DFT results

At the r2SCAN meta-GGA level, CaCrIn₅ [P4/mmm, no. 123] shows a resistivity times mean free path along worst axis of 18.3 ×10⁻¹⁶ Ω m² and a spin polarisation of current of -4 %.
At the r2SCAN+U level, Ba₃PaV₂O₉ [Cm, no. 8] shows a hole mass (along a) of 1.4 m_e, a hole mass (along b) of 3.8 m_e and a hole mass (along c) of 6.9 m_e.
At the r2SCAN meta-GGA level, potassium tellurite (K₂TeO₃) [P3̄, no. 147] shows a field gradient Vzz (Te) of -39.8 ×10²¹ V/m², a field gradient's asymmetry (Te) of 0.00, a field gradient Vzz (O) of 10.4 ×10²¹ V/m², a field gradient's asymmetry (O) of 0.06, a quadrupole coupling size (O) of 6.44 MHz and a highest NQR line (O) of 1.93 MHz.
According to r2SCAN meta-GGA, La3Ni3Sb4 [I-43d] has a states at the Fermi level per eV per atom of its element (La 5d) of 0.63, a states at the Fermi level per eV per atom of its element (La 4f) of 0.12, a states at the Fermi level per eV per atom of its element (Ni 3d) of 1.18, a states at the Fermi level per eV per atom of its element (Sb 5s) of 0.024 and a states at the Fermi level per eV per atom of its element (Sb 5p) of 0.80.
At the r2SCAN meta-GGA level, Ti₃Ta₂Mn₃ [Immm, no. 71] shows a mean Bader basin volume (Ti) of 11.3 Å³, a mean Bader basin volume (Ta) of 18.6 Å³ and a mean Bader basin volume (Mn) of 17.5 Å³.
At the r2SCAN meta-GGA level, Zr₂NbGa₂ [P4/mbm, no. 127] shows a nearest neighbours (Ga–Ga) of 2.52 Å, a nearest neighbours (Zr–Ga) of 2.73 Å and a nearest neighbours (Nb–Ga) of 2.83 Å.
According to r2SCAN meta-GGA, HfNiCuAl [P6̄m2, no. 187] has a formation energy of -0.51 eV/atom.
According to HSE06 hybrid DFT, HfZrO [P3m1, no. 156] has a calculated band gap of 0.00 eV.